* A15 AuTa3 in Pm-3n, cubic, cobalt substituting for gold (CoAu), 1 of 8 replaced: AM05 DOS near EF (about ±0.4 eV) 1.103 states/eV per atom
* FeRu5Sc6 in C2/m, monoclinic, nickel substituting for ruthenium (NiRu) (site 1 of 3), 1 of 10 replaced: r2SCAN DOS near EF (about ±0.4 eV) 0.582 states/eV per atom, spin polarization near the Fermi level -16.39 %, highest spin moment of any atom 2.800 μ_B
* Ca2GaMg3 in R-3m, rhombohedral, zinc substituting for gallium (ZnGa), 1 of 4 replaced: PBEsol DOS near EF (about ±0.4 eV) 0.617 states/eV per atom
* CHf3N2Zr in R3m, rhombohedral, chlorine substituting for nitrogen (ClN) (next to 6 Hf), 1 of 8 replaced: r2SCAN+rVV10 DOS near EF (about ±0.4 eV) 0.396 states/eV per atom
* CuMgSb in Cmc2_1, orthorhombic, neutral antisite magnesium on the antimony sublattice (MgSb), supercell size: 24 atoms: r2SCAN DOS near EF (about ±0.4 eV) 0.167 states/eV per atom
* tungsten diphosphide in Cmc2_1, orthorhombic, germanium substituting for tungsten (GeW), 1 of 12 replaced: r2SCAN+SOC DOS near EF (about ±0.4 eV) 0.241 states/eV per atom
* Ba2Ag4SbAs3 in C222, Sn substituting for As (5-fold site), 1 in 9: HSE12s DOS near EF (about ±0.4 eV) 0.292 states/eV per atom
* F6IrLi in R-3, rhombohedral: PBEsol DOS near EF (about ±0.4 eV) 0.518 states/eV per atom, spin polarization near the Fermi level -90.82 %, highest spin moment of any atom 0.983 μ_B
* Ca2La2Ru in P4/mmm, neutral C interstitial, 30-atom cell: HSE06 DOS near EF (about ±0.4 eV) 0.688 states/eV per atom
* Lu2OY6 in Fm-3m, cubic: vdW-DF2 DOS near EF (about ±0.4 eV) 1.246 states/eV per atom
* C7NTa4Ti4 in Fdd2, orthorhombic, pair in the far arrangement: PBEsol DOS near EF (about ±0.4 eV) 0.296 states/eV per atom
* Rh3PtGa2 in P2/m, neutral Ga-on-Pt antisite, 24-atom cell: SG4 DOS near EF (about ±0.4 eV) 0.641 states/eV per atom
* HfRhSn in P-62c, hexagonal: AM05 DOS near EF (about ±0.4 eV) 0.376 states/eV per atom
* C6HfTa5 in P4/mmm, tetragonal, boron substituting for carbon (BC) (site 3 of 4), 1 of 24 replaced: PBEsol DOS near EF (about ±0.4 eV) 0.296 states/eV per atom
* YFe2Ge2 in I4/mmm, As substituting for Ge, 10% As: r2SCAN DOS near EF (about ±0.4 eV) 0.709 states/eV per atom, spin polarization near the Fermi level -40.09 %, highest spin moment of any atom 2.368 μ_B
* Mo3Pd13 in Amm2, orthorhombic: rVV10 DOS near EF (about ±0.4 eV) 0.932 states/eV per atom
* C3N3NbTi5 in P3m1, trigonal, oxygen substituting for nitrogen (ON) (site 3 of 3), 1 of 12 replaced: r2SCAN DOS near EF (about ±0.4 eV) 0.327 states/eV per atom
* AuGaZr in Pnma, orthorhombic, zinc substituting for gallium (ZnGa), 1 of 8 replaced: PBEsol (remark: doubtful: the cells may differ in a second way, such as a distortion that only some of them made, so their differences needn't come from the stated change) DOS near EF (about ±0.4 eV) 0.674 states/eV per atom
* Cr4PtRh11 in I4/mmm, tetragonal: MS2 DOS near EF (about ±0.4 eV) 0.888 states/eV per atom, spin polarization near the Fermi level 24.74 %, highest spin moment of any atom 2.260 μ_B
* YbGdCu4 in I-4m2: PBEsol+SOC (remark: 4f moments left out) DOS near EF (about ±0.4 eV) 0.935 states/eV per atom, highest spin moment of any atom 6.768 μ_B, maximum absolute m_orb over all atomic sites 0.084 μ_B
* FeMn3Sc2 in P6_3/mmc, hexagonal, magnesium substituting for scandium (MgSc), 1 of 12 replaced: r2SCAN (remark: doubtful) DOS near EF (about ±0.4 eV) 0.886 states/eV per atom, spin polarization near the Fermi level 1.68 %, total magnetization of the cell 7.59 μ_B, highest spin moment of any atom 2.468 μ_B
* Au3La2Pd2 in C2/m, monoclinic: HSE06 DOS near EF (about ±0.4 eV) 0.384 states/eV per atom
* C5HfMoZr3 in R3m, rhombohedral, oxygen substituting for carbon (OC) (site 3 of 5), 1 of 15 replaced: HSE06 DOS near EF (about ±0.4 eV) 0.185 states/eV per atom
* Ta3Mo5 in Im-3m, neutral Mo vacancy (next to 8 Mo), 32-atom cell: MGGAC DOS near EF (about ±0.4 eV) 0.683 states/eV per atom